DFT results

Compound & Space group & Functional & Antiferromagnetic transition temperature [K] & T_ord (mean field) [K] & Paramagnetic Curie temperature θ_p [K] & Spin-wave bandwidth [meV] & Maximum magnon velocity [km/s] \\
\hline
Rb2VCl4 & I4/mmm & r2SCAN+U+rVV10 & 57 & 140 & -146 & 24 & 13 \\